DFT results

Q: What does DFT (r2SCAN) give for CrMn2Ga (space group Fm-3m) ((001) biaxial strain, ε = -1.2%) (remark: doubtful: the run may have ended in a false, metastable or unconverged electronic or spin state)?
A: The net magnetic moment μ is 2.9 μB/atom.

Task: estimate the DFT-PBEsol result for KTlCu4Nb2S8 (space group Pm) (remark: doubtful).
Answer: direction-averaged hole mass mh (harmonic mean) 1.103 m_0

Q: What does DFT (r2SCAN) give for SrAgO2 (space group C2/m) (+1.2% uniaxial strain along [001])?
A: The strain energy Es is 0.612 meV atom⁻¹ and the applied uniaxial stress (σ > 0 for tension) is 1.059 GPa.

Q: What does DFT (r2SCAN) give for wurtzite AlN ((11-20) biaxial strain, ε = -1.6%)?
A: The a is 3.076 angstrom, the c is 4.896 angstrom, the calculated density is 3.349 g/cc, the nearest-neighbor distance averaged over all atoms is 1.870 angstrom, the minimum first-shell distance around Al is 1.870 angstrom and the distance from aluminum to the furthest atom in its first coordination sphere is 1.882 angstrom.
Experimentally, unstrained AlN (2H, P63mc) has a = 3.11, c = 4.98 Å. Experimentally, unstrained AlN (wurtzite, P63mc) has a density of 3.26 g/cm³ (300 K).

Q: What does r2SCAN+SOC give for Co2CuAl (space group Fm-3m)?
A: The theoretical band gap Eg is 0.0 eV.

Q: What does GFN1-xTB (tight binding) give for ordered BeTe0.75Se0.25 (space group Amm2) ((010) biaxial strain, ε = +3%) (remark: without LO-TO splitting)?
A: The highest-frequency Γ mode without LO–TO splitting is 669 cm-1.

Q: What does PBEsol+D3 give for Cd4Se3O (space group P-43m)?
A: The excess enthalpy over a mechanical mixture of F-43m CdSe and F-43m CdO is 53.49 meV atom⁻¹.

Task: estimate the hybrid DFT (HSE06) result for Hf2ZrTi3N6 (space group C2/m).
Answer: density of states within about 0.4 eV of the Fermi energy 0.316 states/eV per atom

Task: estimate the DFT (LDA) result for ordered Si0.25Ge0.75SSe (space group P1) (remark: doubtful).
Answer: direction-averaged hole mass mh (harmonic mean) 0.979 m_0

Task: estimate the DFT-PBEsol result for BaSiF6 (space group R-3m) (+3% [0001] uniaxial strain, lateral dimensions fixed).
Answer: strain energy Es 4.149 meV atom⁻¹ and applied uniaxial stress (σ > 0 for tension) 3.173 GPa

Task: estimate the rVV10 result for ordered TiNbSe0.5S0.5 (space group Imma) (under +2.25% shear between [010] and [001]).
Answer: min. optical phonon freq. at Γ (imag. as negative) 66.85 cm-1

Q: What does PET-OMat-S (machine-learned potential) give for KVBr6 (space group C2/m)?
A: The volume per atom is 37 A^3/atom.

Task: estimate the DFT-PBEsol result for ScIrFeGa (space group F-43m).
Answer: density of states within about 0.2 eV of the Fermi energy 1.086 states/eV per atom, mean magnitude of the group velocity on the Fermi surface 1.871 10⁵ m/s, spin polarisation of the electronic states near the Fermi level -82.07 %, Hill-averaged shear modulus GH 76.81 GPa, Young's modulus (Voigt–Reuss–Hill average) 202.2 GPa and elastic stiffness coefficient c11 258.0 GPa

Q: What does hybrid DFT (HSE06) give for Mg2CdTe3 (space group Cmc21)?
A: The ΔEf is -0.9 eV atom⁻¹.

Task: estimate the HSE12 result for LaCoAl4Ge2 (space group R-3m).
Answer: density of states within about 0.2 eV of the Fermi energy 0.253 states/eV per atom

Q: What does PET-MAD-S 1.6 (machine-learned potential) give for ordered CdS0.625Te0.375 (space group P3m1)?
A: The elastic stiffness coefficient c44 is 12.75 GPa, the νH is 0.362, the longitudinal sound velocity vl (polycrystalline) is 3.667 km/s, the isotropic aggregate VS is 1.704 km/s and the Debye temperature (elastic) is 186.7 K.

Q: What does SCAN give for TiSn3SSe7 (space group P3m1)?
A: The direction-averaged hole mass mh (harmonic mean) is 0.199 m_0.

Q: What does LAK give for VMoGe4 (space group Cmmm)?
A: The ΔEf is 0.0 eV atom⁻¹.

Q: What does PET-OMat-S (machine-learned potential) give for Zr2CuAs4 (space group P-4m2)?
A: The ΔEf is -0.7 eV atom⁻¹.

Task: estimate the DFT (r2SCAN) result for foordite SnNb2O6.
Answer: min. optical phonon freq. at Γ (imag. as negative) 49.26 cm-1, mean electronic dielectric constant ε∞ 6.223 and long-wavelength index of refraction (isotropic average) 2.494

Q: What does WC give for Cu2HgSiSTe2Se (space group Cm) (under +2.4% shear between [001] and [010])?
A: The strain energy Es is 1.024 meV atom⁻¹ and the τ_shear is 0.550 GPa.

Task: estimate the PET-OMAD-S+D3(BJ) (machine-learned potential) result for InSb3SSe5 (space group Cm).
Answer: volume per atom 24 A^3/atom

Q: What does r2SCAN+D4 give for AlSb2O4Br (space group P4/mmm)?
A: The energy at which optical absorption first reaches 10 per micrometre is 3.359 eV, the R(589 nm) is 20.11 %, the n at 589 nm is 2.626, the extinction coefficient k at 589 nm is 0.021, the n at 193 nm is 1.867 and the extinction coefficient k at 193 nm is 2.088.

Task: estimate the DFT (LDA) result for CuAuTe2 (space group P3m1).
Answer: volume per atom 26 A^3/atom